{"compound": "CoSO4", "space_group": "Cmcm", "method": "DFT-r2SCAN", "max. atomic spin moment m_s [Bohr magnetons]": 2.574, "expt.": "ordered moment = 3.3 μB (α, for Co, 4.2 K)"}